First-principles data

Task: estimate the r2SCAN result for ScZr₂Ru [Immm, orthorhombic].
Answer: Re(ε) at 633 nm 3.9 and imaginary permittivity ε″ at 633 nm 25

Q: What does r2SCAN give for Ca₂Pd₃Pt [R-3m, rhombohedral]?
A: The spectral extent of optical hyperbolicity is 0.00 eV and the absorptive part ε2 of the interband dielectric function averaged from 800 to 2500 nm is 36.

Task: estimate the r2SCAN+U result for CsK4Pu3O12 [C2/m].
Answer: calculated direct band gap 1.13 eV and calculated band gap including spin-orbit coupling 0.80 eV

Task: estimate the r2SCAN+rVV10 result for Cs₄SnS₄ [P4₂/nmc, tetragonal].
Answer: principal EFG component Vzz at the Cs site -5.89 ×10²¹ V/m², quadrupole asymmetry parameter for cesium 0.75, modulus of the cesium nuclear quadrupole coupling e²Qq/h 0.488 MHz, highest zero-field quadrupole resonance frequency of the Cs nuclei 0.098 MHz, principal EFG component Vzz at the Sn site 0.96 ×10²¹ V/m² and quadrupole asymmetry parameter for tin 0.00

Task: estimate the r2SCAN result for Ca₂Pt₃AuGa₄ [P-4m2, tetragonal].
Answer: shortest Pt–Ga distance 2.45 Å, shortest Au–Ga distance 2.55 Å and shortest Ca–Ga distance 3.30 Å

Task: estimate the r2SCAN result for Hf₃TaNi₁₂ [P4/mmm, tetragonal].
Answer: R at λ = 450 nm 60 %, R at λ = 550 nm 64 %, R at λ = 633 nm 60 % and R at λ = 650 nm 59 %

Task: estimate the r2SCAN+U result for CoP₄O₁₂ [P-1, triclinic].
Answer: fully spin-polarised energy range at the top of the valence band 0.02 eV and spin splitting between the conduction band edges 0.18 eV

Task: estimate the r2SCAN result for YPdZnIn [F-43m, cubic].
Answer: reflectance trough wavelength 440 nm and reflectance at the dip 37 %